Calculated properties

gas-phase dissociation Sn(OH)(dmamp)⁺ → Sn(dmamp) + OH⁺, dmamp: 1-dimethylamino-2-methyl-2-propoxo | ωB97M-V//ωB97X-D3(BJ) (remark: not checked against measurements) | D(0 K) 9.39 eV
gas-phase dissociation Ge2H4⁺ → GeH2⁺ (as loosely held pieces) + GeH2, parent molecule: digermene | ωB97M-V//ωB97X-D3(BJ) (remark: not checked against measurements; unsure, as CCSD(T) disagrees) | D(0 K) 2.53 eV
gas-phase dissociation Si(iPr)3⁺ → Si(iPr)2⁺ + iPr | ωB97M-V//ωB97X-D3(BJ) (remark: not checked against measurements) | D(0 K) 3.84 eV
gas-phase dissociation GeCl2(NCMe)⁻ (in loosely held pieces) → GeCl(NCMe)⁻ (as loosely held pieces) + Cl, NCMe: acetonitrile | ωB97M-V//ωB97X-D3(BJ) (remark: not checked against measurements) | D(0 K) 4.30 eV
HfF3⁺ formation from gaseous HfF3Cl⁺ by neutral loss of Cl | ωB97M-V//ωB97X-D3(BJ) (remark: not checked against measurements) | D(0 K) 1.27 eV
unimolecular decomposition InH(OH)2⁻ → OH + InH(OH)⁻ in vacuum | ωB97M-V//ωB97X-D3(BJ) (remark: not checked against measurements) | D(0 K) 2.86 eV
formation of Ge(SiH3)⁺ by gas-phase elimination of atomic H from the rearranged molecular ion GeH(SiH3)⁺ | ωB97M-V//ωB97X-D3(BJ) (remark: not checked against measurements) | D(0 K) 2.40 eV
gas-phase dissociation SnMe3(NHtBu)⁻ → SnMe2(NHtBu)⁻ + CH3 | ωB97M-V//ωB97X-D3(BJ) (remark: not checked against measurements; the ion is at best metastable) | D(0 K) 0.60 eV
the gas-phase dissociation RuCp⁻ → Ru⁻ + Cp | ωB97M-V//ωB97X-D3(BJ) (remark: not checked against measurements; a ground state's spin is unsure; an atom's spin-orbit lowering may be too small) | D(0 K) 2.86 eV
dissociation of Sn(SiH3)⁺ into Sn and SiH3⁺ in the gas phase | ωB97M-V//ωB97X-D3(BJ) (remark: not checked against measurements; an atom's spin-orbit lowering may be too small) | D(0 K) 3.05 eV
the gas-phase dissociation HfFCl⁺ → HfCl + F⁺ | ωB97M-V//ωB97X-D3(BJ) (remark: not checked against measurements) | D(0 K) 16.59 eV
WH2F⁺ → F⁺ + WH2 in the gas phase | ωB97M-V//ωB97X-D3(BJ) (remark: not checked against measurements) | D(0 K) 14.79 eV
YS⁻ → S⁻ + Y (gas phase) | ωB97M-V//ωB97X-D3(BJ) (remark: not checked against measurements; an atom's spin-orbit lowering may be too small) | D(0 K) 4.72 eV
gas-phase dissociation TaCl4(acac)⁺ → TaCl4 + acac⁺ (rearranged), acac: acetylacetonato | ωB97M-V//ωB97X-D3(BJ) (remark: not checked against measurements) | D(0 K) 3.59 eV
the gas-phase dissociation Co(C2H4)⁺ → Co + C2H4⁺ | ωB97M-V//ωB97X-D3(BJ) (remark: not checked against measurements; unsure, as CCSD(T) disagrees) | D(0 K) 5.05 eV
gas-phase dissociation SbH2(NMe2)⁺ → SbH2⁺ + NMe2 | ωB97M-V//ωB97X-D3(BJ) (remark: not checked against measurements) | D(0 K) 3.05 eV